GGA-PBEsol predicts that the band of the Si-O stretch of OH bonded to Si (mixed with the motion of the slab's own bonds; bend of OH bonded to Si; the higher in wavenumber of 2 such; 3 modes per cell) at the reacting site before the step O-SiMe3* + [AlMe2(OiPr)]2 → O-Al2Me3(OiPr)2* + SiMe4 (earlier: SiMe3(NMe2) binds at O-H and loses NMe2 as HNMe2) on α-cristobalite SiO2(101) with 4.9 single silanols per nm² (1.6 nm² cell) (remark: such values missed their lab check in r2SCAN+rVV10) has an intensity-weighted average harmonic wavenumber of 944 cm-1.